Simulation summary

r²SCAN, intrinsic part, bands filled at 300 K gives NaAu2Tl in Cmcm a r²SCAN intrinsic SHC for a spin current polarized along its flow direction of 83 ħ/e S/cm and a spin Hall conductivity σSH from the r2SCAN meta-GGA of 66 ħ/e S/cm.